Computed values

MgTi₄GaN₂ in P-6m2, #187
functional: DFT (r2SCAN)
interband ε2 averaged over 800–2500 nm: 38

fcc yttrium dihydride
functional: DFT (r2SCAN)
interband ε2 averaged over 800–2500 nm: 0.00

W₃Mo₅ in Cmmm, #65
functional: DFT (r2SCAN)
interband ε2 averaged over 800–2500 nm: 28

Sc₅Ru₄Al in P4/mmm, #123
functional: DFT (r2SCAN)
interband ε2 averaged over 800–2500 nm: 16